First-principles data

NiPtRu2 (R3m) by r2SCAN meta-GGA → lattice constant a 2.684 Å, lattice constant c 25.79 Å, density 14.11 g/cm³, mean distance to the nearest neighbour 2.598 Å, shortest distance between two atoms 2.584 Å